Computed values

CsKI2O6 [Pm, monoclinic], (001)-plane biaxial strain: +0.75%
functional: hybrid DFT (HSE06)
longest distance from K to its first shell of neighbours: 3.721 Å
strain normal to the (001) plane: -0.397 %